With r2SCAN meta-GGA, we obtain for lithium lanthanum tungstate (LiLaW2O8) (P1) a volume of 13.6 Å³ per atom. Calculations on NaLiW2N2F8 (P1) with DFT (PBE) yield a magnetic moment of 0.00 μB per atom. Calculations on YBi3O2S4 (P4mm) with r2SCAN+rVV10, averaged at 300 K yield a mean hole mass of 0.27 mₑ. Calculations on lithium hydroxide (LiOH) (P4/nmm) with HSE06 hybrid DFT yield a calculated band gap of 6.04 eV. Calculations on Pd3In4 (P4/mmm) with phonons alone in PBEsol, at 300 K yield a mean free path of electrons at 300 K of 8.2 nm. Calculations on Na2MgGeS4 (Pc) with r2SCAN+rVV10 yield a lowest optical vibration at Γ of 74 cm⁻¹, a highest vibration at Γ, with the longitudinal shift of 459 cm⁻¹ and a mean frequency of the polar vibrations of 168 cm⁻¹. Calculations on Cs2PbF4 (Aea2) with r2SCAN meta-GGA yield a formation energy of -2.75 eV per atom. Calculations on B2 ScCd (Pm-3m) with r2SCAN meta-GGA yield a magnetic moment of 0.00 μB per atom.